compound, space group, method, result
LaO6SbSr2, Fm-3m, r2SCAN meta-GGA, distance to the next valence band 0.00 eV
KFe(SO5)(SO4), P21/m, r2SCAN+U, formation energy -1.53 eV per atom